Calculated properties

pyrochlore-type In2Si2O7, Ga_In, 1 of 8 replaced by DFT-r2SCAN => calculated max. energy gap near EF 2.509 eV, calculated HOMO-LUMO gap 2.509 eV
Ag8CuIn3 in P3m1, neutral Ag vacancy (site 6 of 8), 48-atom cell, from the pure elements by DFT-r2SCAN (remark: doubtful: the cells may differ in a second way, such as a distortion that only some of them made, so their differences needn't come from the stated change) => defect formation energy 0.54 eV
TiIrAl5 in P4/mmm, Ag substituting for Ir, 1 in 4 by DFT (LDA) (remark: doubtful: it includes the strain energy of another functional's geometry) => substitutional energy 2.85 eV
orthorhombic Ta3W2C5 in Immm, #71, (001) surface plane, 15.5 Å slab by BEEF-vdW => near-Fermi-level density of states (DOS, window half-width ≈ 0.2 eV) 0.388 states/eV per atom